[r2SCAN molecular dynamics] pristine W(100), one impact of a neutral 15 eV He atom, 0° off-normal, 0 K slab, initial line of flight 1.63 Å from W in the top layer and 1.06 Å from W at z = 1.5 Å, depth z positive into the slab from the outermost host atom (remark: one trajectory, not a mean): PE gain (t = 0.5 fs) = 0.04 eV, PE gain (t = 2.9 fs) = 0.16 eV, PE gain (t = 5.3 fs) = 0.46 eV, PE gain (t = 7.8 fs) = 1.17 eV, PE gain (t = 10.4 fs) = 2.70 eV, PE gain (t = 13.2 fs) = 4.64 eV
[r2SCAN molecular dynamics] p(2×2)-reconstructed Si(100) slab (initially adsorbate-free, tilted dimers) with Cl added at a surface density of 1.7 nm⁻², recoil ejection of Cl from the surface, one trajectory with 5.063 eV imparted along the outward normal to the topmost atom, Cl, held to the surface by 1 Cl-Si bond, 1.18 nm² surface cell at 0 K: PE gain (t = 10.15 fs) = 0.91 eV, PE gain (t = 22.47 fs) = 2.08 eV, PE gain (t = 37.7 fs) = 3.07 eV, PE gain (t = 57.33 fs) = 3.79 eV, PE gain (t = 80.94 fs) = 4.04 eV